ZrSiO4 (zirconium silicate) (F-43m) was studied in DFT-PBEsol, where its density equals 2.167 g/cc, its mean nearest-neighbor separation equals 1.682 angstrom, its unit-cell parameter a equals 8.252 angstrom and its average of the 4 shortest interatomic distances from the Zr site equals 1.944 angstrom. Experimentally, ZrSiO4 (phase not stated) has a density of 4.56 g/cm³ (tetragonal).
GaInPAs (P3m1) was studied in DFT-PBE, where its volume equals 25 Å3/atom.
Within PBEsol+U, AlCuAsCl (R3m) ((0001) plane strained biaxially by +1.2%) is found to have a volume of 22 Å3/atom.
Pb2ZrTiO6 (Pmm2) (-1.5% biaxial strain in the (001) plane) was studied in DFT-PBE (remark: doubtful), where its direction-averaged hole mass mh (harmonic mean) equals 0.547 m_e.
ZrCrCN (R3m) was studied in SevenNet-0 (machine-learned potential) (remark: not the ground state; without LO-TO splitting), where its highest phonon wavenumber at q = 0 (without LO–TO splitting) equals 573 cm^-1.
MgZnO2 (R-3m) (+2.25% biaxial strain in the (0001) plane) was studied in DFT-PBE, where its direction-averaged hole mass mh (harmonic mean) equals 1.223 m_e, its strain energy equals 9.727 meV per atom and its average in-plane normal stress (+ tensile, − compressive) equals 7.002 GPa.
Within AM05, TiMoRu2 (P4/mmm) is found to have a density of states within about 0.2 eV of the Fermi energy of 0.777 states/eV per atom and an average electron speed at the Fermi level of 4.219 10⁵ m/s.
Within DFT-PBE, NiCu2O4 (I41/a) is found to have a volume of 10 Å3/atom.
NaSeH (Pbcm) was studied in DFT-PBEsol (remark: doubtful), where its direction-averaged hole mass mh (harmonic mean) equals 0.598 m_e.
Within rev-vdW-DF2, TiWS2Se2 (P3m1) is found to have a formation enthalpy of -1.0 eV atom⁻¹.
CdSrAsF (P4/nmm) was studied in SevenNet-l3i5 (machine-learned potential), where its compression modulus equals 44 GPa.
the molybdenum platinum silicide MoPt2Si3 (Pmc21) was studied in PET-OMAD-S (machine-learned potential), where its formation enthalpy equals -0.7 eV atom⁻¹.
Within DFT (r2SCAN), Ti2CrMoAl12 intermetallic (P4/mmm) ([100] axis strained uniaxially by +0.75%) is found to have a density of states within about 0.4 eV of the Fermi energy of 0.313 states/eV per atom, a spin polarization near EF of -12.62 % and a highest spin magnetic moment among all atomic sites of 2.697 Bohr magnetons.
Within PW91, LiInTe2 (lithium indium telluride) (P3m1) is found to have a volume of 34 Å3/atom.
the barium ruthenium iron oxide Ba3RuFeO6 (R-3c) was studied in PBE+U, where its magnetic moment per atom equals 0.5 μB per atom.
Within DFT (r2SCAN), the potassium magnesium phosphide KMgP (P4/nmm) is found to have an εs of 10.